Calculated properties

Calculations on SrGe2I3Br3 in Cm, no. 8 with rev-vdW-DF2 yield an energy of mixing from SrGe2Br6 and SrGe2I6 in the C2/m structure of 1.546 meV/atom.
With HSE06+D3(BJ), we obtain for Sb substituting for Sn in ZrSnS2Se2 in P-3m1 (1 in 4) a calculated gap between filled and empty levels of 0.000 eV.
Calculations on the (110) facet of AgPdZr in I4mm, no. 107 (4.9 Å film) with mBEEF (remark: doubtful: it includes the strain energy of another functional's geometry) yield a surface energy of 1.28 J/m².
Calculations on a Nb_Ti center (next to 8 Rh and 4 Ti) in Rh2IrTi3 in P4/mmm, no. 123 (1 in 12) with DFT (r2SCAN) yield a substitution energy of 0.77 eV.
With HSEsol, we obtain for Cu3Ta4 in P6/mmm, no. 191 a calculated band gap of 0.00 eV.
With hybrid DFT (HSE06), we obtain for a Se_Te center in NiCu3Te4 in P-43m, no. 215 (1 in 16) (remark: doubtful: the cells may differ in a second way, such as a distortion that only some of them made, so their differences needn't come from the stated change) a substitution energy of -0.63 eV.
Calculations on the (010) facet of CdSiN2 in Pna2_1, no. 33 (16.7 Å film) with DFT (LDA) (remark: doubtful: it includes the strain energy of another functional's geometry) yield a surface energy of 2.09 J/m².
With vdW-DF-cx, we obtain for the (100) facet of InAu2 in Cmc2_1, no. 36 (6.6 Å film) (remark: doubtful: the cells may differ in a second way, such as a distortion that only some of them made, so their differences needn't come from the stated change) a work function of 4.45 eV.
With HSE06+D3(BJ), we obtain for GaInSe3 in Cmc2_1, no. 36 an electron effective mass of 0.15 electron masses.
With DFT (PBEsol), we obtain for the (11-20) facet of AgYS2 in P3m1, no. 156 (8.0 Å film) a calculated band gap of 2.04 eV.
Calculations on In3GaSbAs3 in Pm with hybrid DFT (HSE06) yield an electron effective mass of 0.04 electron masses.
With optB88-vdW, we obtain for the (110) facet of CoMnNbHf in F-43m, no. 216 (4.3 Å film) (remark: doubtful: it includes the strain energy of another functional's geometry) a surface energy of 2.33 J/m².
With DFT (r2SCAN), we obtain for a V_In[0] center (next to 3 N) in ordered In1.5Al1.5NAs2 in P3m1, no. 156 (36-atom cell) (remark: doubtful: the result may have an error that comes from the set-up or the analysis) a mean outward shift of the defect site's first shell of neighbours of 0.523 Å.
With DFT (r2SCAN), we obtain for a neutral Zn-on-Ti antisite (next to 3 N) in Ti3ZnCN in P-3m1 (48-atom cell, from the pure elements) a formation energy of 2.28 eV.
With DFT (PBEsol), we obtain for a neutral Se vacancy (3-fold site) in K2Li2HfSe4 in C2/m (27-atom cell, from the pure elements) a formation energy of 3.63 eV.
Calculations on a V_W[0] center (site 2 of 3) in W3Ti2C2N3 in P3m1, no. 156 (40-atom cell) with DFT (PBEsol) yield a largest spin moment on one atom of 0.000 μB.
Calculations on ordered Hf0.75Ti0.25In0.5Al0.5 in I4mm, no. 107 with PET-OMAD-S (machine-learned potential) yield a shear modulus (Hill average) of 55.04 GPa, a Young's modulus (Hill average) of 140.3 GPa, a highest zone-centre vibration of the computed cell of 326.6 cm⁻¹, an energy of mixing from Ti2InAl and Hf2InAl in the P4/mmm structure of 7.804 meV/atom, a Poisson's ratio (Hill average) of 0.274 and a longitudinal speed of sound in a polycrystal of 4.323 km/s.
With hybrid DFT (HSE06), we obtain for a neutral Ca-on-Al antisite in CaZn2Al2 in I4/mmm (25-atom cell) a density of states within about 0.4 eV of the Fermi level of 0.302 states/eV per atom.
With DFT (LDA), we obtain for the (10-11) surface of MgNi2In4 in R-3m (7.4 Å film) a work function of 4.26 eV.
With DFT (r2SCAN), we obtain for Ag substituting for Pd in YPdAl5 in P4/mmm (1 in 4) a substitution energy of 2.46 eV.
Calculations on a V_Cl[0] center in RbCl2F in P4/mmm, no. 123 (32-atom cell) with DFT (r2SCAN) yield a calculated widest gap near the Fermi level of 1.422 eV and a calculated gap between filled and empty levels of 1.422 eV.
With M08-HX, we obtain for AgNa2AsS4 in Pmn2_1, no. 31 a calculated band gap of 5.03 eV.
Calculations on a S_P center (site 4 of 8) in ordered Ga0.625Al0.375P in Cm, no. 8 (1 in 16) with DFT (r2SCAN) yield a substitution energy of 0.59 eV.
With PBEsol+D3, we obtain for ordered Mg0.5Zn0.5Se in Pmc2_1, no. 26 an electron effective mass of 0.14 electron masses.